Calculated properties

intermetallic MgAl$_{2}$ (010) surface (Cmmm), 12.6 Å film by DFT (r2SCAN) -> near-Fermi-level density of states (DOS, window half-width ≈ 0.2 eV) 0.466 states/eV per atom
intermetallic CaCu$_{5}$ (P6/mmm), $\mathrm{Vac_{Ca}}^{×}$ defect, 36-atom cell by DFT-PBEsol -> near-Fermi-level density of states (DOS, window half-width ≈ 0.4 eV) 0.379 states/eV per atom
intermetallic CoFe (110) surface (Pm$\bar{3}$m), 11.9 Å film by DFT-PBE (remark: doubtful: it includes the strain energy of another functional's geometry) -> surface energy 2.27 J/m^2
CdHgSeTe (11$\bar{2}$0) surface (R3m), 6.7 Å film by RPBE (remark: doubtful: it includes the strain energy of another functional's geometry) -> surface energy 0.13 J/m^2
NbWO4, (100) film, about 10 Å thick ({110} on the underlying tetragonal axes) by DFT-PBEsol -> near-Fermi-level density of states (DOS, window half-width ≈ 0.2 eV) 0.452 states/eV per atom
In$_{2}$Ga$_{2}$ScAlN$_{6}$ (P1) by PET-OMat-S+D3(BJ) (machine-learned potential) -> E$_{form}$ -0.75 eV atom⁻¹
hafnium titanium silicide HfTiSi$_{2}$ (P2$_{1}$/m) by DFT (LDA) -> near-Fermi-level density of states (DOS, window half-width ≈ 0.4 eV) 0.375 states/eV per atom
intermetallic MgIrAl$_{2}$ (Fm$\bar{3}$m), $\mathrm{Ir_{Al}}^{×}$ defect, 32-atom cell by DFT-PBE (remark: doubtful) -> near-Fermi-level density of states (DOS, window half-width ≈ 0.4 eV) 0.352 states/eV per atom
Pt$_{3}$S$_{2}$Se$_{4}$ (P3m1), $\mathrm{Br_{Se}}$ defect (site 4 of 4), 3.57% Br by r2SCAN+D3(BJ)-ATM (remark: doubtful: it relaxed to a cell whose proportions differ from the given one's by over 8%) -> near-Fermi-level density of states (DOS, window half-width ≈ 0.4 eV) 0.135 states/eV per atom
intermetallic Ag$_{2}$CuSn (010) surface (P2$_{1}$/m), 6.9 Å film by PET-MAD-S 1.6 (machine-learned potential) -> surface energy 0.82 J/m^2
RhGe (Pnma), (001) surface, 13.0 Å film by DFT (r2SCAN) -> work function 4.57 eV
tin silicide Sn$_{3}$Si$_{5}$ (R3) by DFT-PBE -> E$_{form}$ 0.29 eV atom⁻¹
SnGeSTe (R3m) by RPBE -> theoretical E$_{LUMO}$ − E$_{HOMO}$ 0.192 eV
Pb4SnSe5 (R-3m) by DFT-PBE -> a-axis lattice constant 4.374 Å, unit-cell parameter c 53.60 Å, D$_{calc}$ 7.529 g/cm3, average distance from each atom to its closest neighbor 3.086 Å, shortest interatomic distance d$_{min}$ 3.047 Å
Ca$_{3}$H$_{2}$I$_{4}$ (I4/mmm) by DFT-PBEsol -> theoretical band gap 2.31 eV
BiSbSeTe$_{2}$ (P1), $\mathrm{Te_{i}}^{×}$ defect, 30-atom cell, from the pure elements by PET-OMat-S+D3(BJ) (machine-learned potential) -> energy of formation 1.41 eV